Simulation summary

At the HSE06-D3(BJ)//r2SCAN+rVV10 level, the reaction NH2* + aniline → NHPh* + NH3 (surface group's replacement) on Si(100)-(2×1), with one NH2 and one H on each dimer, and every NH2 on the same side of the row (1.18 nm² cell) (remark: its k-points omit Γ, so the gap may be too wide) shows a slab LUMO energy relative to vacuum after the reaction step (any gaseous product removed) of -2.90 eV.